According to r²SCAN+rVV10, a (100)-oriented D0a NbNi3 surface (8.4-Å-thick slab) (remark: doubtful: it includes the strain energy of another functional's geometry) has a surface formation energy of 2.69 J m-2. According to DFT-PBEsol, Cr substituting for Mn in MnS2 in Fd-3m (25% Cr) (remark: doubtful: the average over energy may be far from the value at the Fermi level itself, and can even change the other way) has a spin polarization near the Fermi level of 25.05 %. At the DFT-PBE level, hexagonal CsBa2 in P63/mmc, no. 194 shows an electronic DOS in a window of about ±0.4 eV centered on the Fermi energy of 1.502 states/eV per atom. At the DFT-PBE level, a 2D sheet of In8Se4Te3S (remark: doubtful) shows an ionization potential of 5.63 eV.